We ran PBEsol on r²SCAN+rVV10 geometries on a short-circuited Ru(0001)/Hf0.5Zr0.5O2(111)/Ru(0001) capacitor with a polar Pca2_1 film (6 cation planes thick, ordered alloy, hcp Ru strained to fit the film, abrupt single-domain model, polarization counted from cubic fluorite, with W in place of all the outermost cations and 1 O added for each outermost cation at its top interface, polarized away from the top interface) (remark: the same calculation in HSE06 missed its lab check; the film became distorted at an interface) and found that its electron barrier (interface that the polarization points away from) is 1.51 eV, its electron barrier (interface that the polarization points toward) is 1.71 eV, its hole barrier (interface that the polarization points away from) is 2.45 eV and its hole barrier (interface that the polarization points toward) is 2.25 eV.

When the gas-phase DI process e⁻ + Ta(SH)2 → 2e⁻ + Ta(SH)⁺ + SH is calculated with r²SCAN-D4//ωB97X-D3(BJ) (remark: not checked against measurements; a ground state's spin is unsure), the thermochemical threshold energy at 0 K is 11.07 eV.

When a surface Si atom (bonded to 4 O, and to N of the adsorbate; 1.2 Å below the adsorbate-free surface's top heavy atom) beside the adsorbed product of the step O-Hf(NEtMe)3* + N2H4 → O-Hf(NEtMe)2(NHNH2)* + HNEtMe (earlier: Hf(NEtMe)4 binds at O-H and loses NEtMe as HNEtMe) on silanol-terminated SiO2 (α-cristobalite, (101) face) with 4.9 single ≡Si–OH sites per nm² (0.61 nm⁻² coverage) is calculated with r²SCAN on r²SCAN+rVV10 geometries (remark: the product may have lower forms), the Bader charge of Si (ground state) is 3.23 e and the Bader charge of Si (with the core hole, counting its charge) is 3.38 e.

When an O atom (bonded to 2 In, 1 Ga and 1 Zn; 2.63 Å from the defect) at interstitial H (charge +1; as a hydroxyl; nearest metals Zn at 2.4 Å, In at 2.6 Å, Zn at 2.6 Å, Zn at 2.8 Å and In at 2.9 Å) in low-density amorphous InGaZnO4 (5.24 g/cm³) is calculated with r2SCAN (remark: not checked against measurements; a learned potential made the glass; without the cell's charged background, about 0.2 eV higher per unit of positive charge; with the core hole its sign may differ), the initial-state O 1s binding-energy shift (relative to its element's mean in the defect-free film) is 0.19 eV and the initial-state O 1s binding-energy shift (relative to the same atom without the defect) is 0.10 eV.

When a C atom (bonded to 2 C and N) of intact adsorbed aniline on half-monolayer (2×1) phase of O in triply coordinated sites on Mo(110) (0.89 nm⁻² coverage) is calculated with RPBE ΔSCF on r²SCAN+rVV10 geometries (remark: not checked against measurements), the core-level C 1s binding-energy shift (relative to C bonded to N and 2 C in gaseous aniline, after adding the adsorbate-free surface's work function) is -0.76 eV.

We ran HSE06 on Ta_i in silicon (charge-state-specific ground-state geometry) (remark: the spin is unsure) and found that its transition level above the valence band top at a hydrostatic volume change of -1.5% (+1/0) is 0.600 eV, its transition level above the valence band top at a hydrostatic volume change of +1.5% (+1/0) is 0.647 eV, its transition level above the valence band top at -2% biaxial strain in the (001) plane in the most favourable orientation (+1/0) is 0.490 eV, its transition level above the valence band top at +2% biaxial strain in the (001) plane in the most favourable orientation (+1/0) is 0.500 eV, its transition level above the valence band top at -1% strain under uniaxial stress along [110] in the most favourable orientation (+1/0) is 0.536 eV and its transition level above the valence band top at +1% strain under uniaxial stress along [110] in the most favourable orientation (+1/0) is 0.587 eV.

We ran HSE06 ΔSCF on r²SCAN+rVV10 geometries on a Cl atom (in Cl3Hf; bonded to Hf; Cl-Hf 2.43 Å; one of 2 alike) of the adsorbed product of the step O-H* + HfCl4 → O-HfCl3* + HCl on GaAs(110), with one OH on each top Ga and one H on each top As (coverage 0.74 per nm²) (remark: its lab check passed, but had no case like this; the surface is metastable, as it has a lower form; the product may have lower forms) and found that its core-level Cl 2p3/2 binding energy (from the vacuum level of the adsorbate-free surface, calibrated to one measured line) is 203.29 eV.

When CH2NC adsorbed on Ni(111) is calculated with r²SCAN+rVV10//rev-vdW-DF2 (remark: the same calculation in rev-vdW-DF2 missed its lab check), the formation energy (against CH4(g), NH3(g) and H2(g)) is 3.71 eV.

When the gas-phase reaction Mo(cyclo[CH2CHCHCHCHCHCH])(CO)2 + Si(OH)2(OSiH3)2 → MoH(cyclo[CH2CHCHCHCHCHCH])(OSi(OH)(OSiH3)2)(CO)2 (second reactant: a molecular model of a geminal silanol; surface modeled: silica) is calculated with transition-state theory with Eckart tunneling on ωB97M-V//ωB97X-D3(BJ) (remark: not checked against measurements; overstated, as the saddle lies below the reactants), the log10 of the rate constant in cm³ molecule⁻¹ s⁻¹ (100 °C, high-pressure limit) is -16.4, the log10 of the rate constant in cm³ molecule⁻¹ s⁻¹ (200 °C, high-pressure limit) is -16.5, the log10 of the rate constant in cm³ molecule⁻¹ s⁻¹ (300 °C, high-pressure limit) is -16.6 and the log10 of the rate constant in cm³ molecule⁻¹ s⁻¹ (400 °C, high-pressure limit) is -16.6.

When AlHMe2 adsorbed on bare Ru(0001) (coverage 0.99 per nm², intact) is calculated with rev-vdW-DF2 (remark: the same calculation in r2SCAN+rVV10 missed its lab check; counts from the monomer, though the vapour can be largely dimers; at best metastable, as a reacted form is lower in r2SCAN+rVV10), the adsorption energy (negative if bound) is -2.57 eV.

When electron-impact cracking of H2NCH2CH2NH2 gas to NH2CHCH2NH2⁺ + H + 2e⁻ (parent molecule: ethylenediamine) is calculated with CCSD(T)//ωB97X-D3(BJ), the thermochemical threshold energy at 0 K is 9.28 eV.

We ran r²SCAN+rVV10 on t-Hf0.5Zr0.5O2:Ba (P42/nmc) with 3.12% Ba on the cation sublattice and 1.56% charge-compensating V_O on the O sublattice (in-plane lattice fixed to the polar phase's (001) plane at +3% biaxial strain, most stable orientation of this phase, one Zr16Hf15BaO63 special quasirandom structure) (remark: the tetragonal cell is distorted, and is tetragonal only on average) and found that its mean Bader charge of Ba is 1.56 e, its mean Bader charge of Hf is 2.72 e, its mean Bader charge of Zr is 2.68 e and its mean Bader charge of O is -1.35 e.

We ran r²SCAN with HSE06 band edges on Rh on Si's site in α-Si3N4 (space group P31c) (on the 6c site with 4 N neighbours at a mean 1.74 Å) (remark: such peaks were too low in GaN) and found that its emission peak if radiative (electron capture at charge 0) is 2.56 eV.

We ran LDA on polar orthorhombic (Pca21) HfO2 (polar-phase (101) in-plane lattice, ε∥ = -3%, this phase in its lowest-energy epitaxial orientation) (remark: not checked against measurements) and found that its shortest edge of the pseudocubic cell is 4.828 Å, its middle edge of the pseudocubic cell is 4.986 Å and its longest edge of the pseudocubic cell is 5.185 Å.

When Au_S point defect in suspended monolayer 2H-MoS2 is calculated with rev-vdW-DF2 (remark: a lower bound, as the guest's own compounds aren't counted; not checked against measurements), the formation energy when neutral (Mo-rich, with Au from fcc Au) is 2.00 eV and the formation energy when neutral (S-rich, with Au from fcc Au) is 3.34 eV.

We ran r²SCAN+rVV10//rev-vdW-DF2 on Al(CH3)3Cl adsorbed on Al-terminated RuAl(100) (remark: the same calculation in rev-vdW-DF2 missed its lab check; an adsorbate has partly split) and found that its formation energy (against Al(s), CH4(g), HCl(g) and H2(g)) is -1.43 eV.